DFT results

Within r2SCAN+rVV10 with HSE06 band edges, Ir(111) deposited on CaMg$_2$N$_2$(0001) (remark: this method failed a lab check: a barrier's change between two metals on one substrate) is found to have a φ$_{Bn}$ of 2.54 eV and a φ$_{Bp}$ of 0.767 eV.

MoB$_2$(10$\bar{1}$4) deposited on hexagonal ZnS(10$\bar{1}$0) was studied in r2SCAN+rVV10 with HSE06 band edges (remark: this method failed a lab check: a barrier's change between two metals on one substrate), where its φ$_{Bn}$ equals 1.51 eV and its φ$_{Bp}$ equals 1.93 eV.

Within r2SCAN+rVV10 with HSE06 band edges, Rh(001) on CaSnO$_3$(001) is found to have a φ$_{Bn}$ of 1.29 eV.

Within r2SCAN+rVV10 with HSE06 band edges, Al(111) deposited on BaTiF$_6$(11$\bar{2}$0) (remark: this method failed a lab check: a barrier's change between two metals on one substrate) is found to have a φ$_{Bn}$ of 0.535 eV and a φ$_{Bp}$ of 6.10 eV.

Within r2SCAN+rVV10 with HSE06 band edges, Ir(001) on KTaO3(110) (cubic perovskite structure) is found to have a φ$_{Bn}$ of 0.187 eV.

Within r2SCAN+rVV10 with HSE06 band edges, NdCd(110) deposited on BeTe(110) (remark: this method failed a lab check: a barrier's change between two metals on one substrate; 4f levels left out) is found to have a φ$_{Bn}$ of 1.01 eV and a φ$_{Bp}$ of 1.38 eV.

Within r2SCAN+rVV10 with HSE06 band edges, LaMg$_3$(111) deposited on MgF$_2$(100), fit 4 (remark: this method failed a lab check: a barrier's change between two metals on one substrate) is found to have a φ$_{Bn}$ of 1.88 eV and a φ$_{Bp}$ of 7.75 eV.

Pt(111) deposited on BaZrO$_3$(110), fit 3 was studied in r2SCAN+rVV10 with HSE06 band edges (remark: this method failed a lab check: a barrier's change between two metals on one substrate), where its φ$_{Bn}$ equals 1.96 eV and its φ$_{Bp}$ equals 2.71 eV.